formula & symmetry & functional & mean distance from the Cd site to its 12 nearest neighbours [Å] \\
\hline
PtCd3 & C2/m & DFT-r2SCAN & 3.001 \\